1. Nb5Ge3B (P63/mcm, no. 193): DFT (r2SCAN) n(B 2p) per atom summed over filled states 2.3, EF-referenced center of mass of the occupied B 2p partial DOS -3.59 eV
2. C8H10Cd2N4O10S (P-1, no. 2): r2SCAN + spin-orbit coupling valence-band spin splitting 0.00 meV, valence-band spin-splitting strength αv 0.00 eV Å, magnitude of the conduction-band spin splitting 0.00 meV, k-linear conduction-band spin-splitting coefficient 0.00 eV Å
3. SnTi4C2 (R-3m, no. 166): DFT (r2SCAN) net spin moment μS from a spin-orbit calculation 0.21 μB per formula unit
4. GaZn8Ag2 (C2/m, no. 12): DFT (r2SCAN) Ag-4d N(EF) per eV per Ag atom 0.041, Zn-3d N(EF) per eV per Zn atom 0.007, Ga-4s N(EF) per eV per Ga atom 0.069, Ga-4p N(EF) per eV per Ga atom 0.35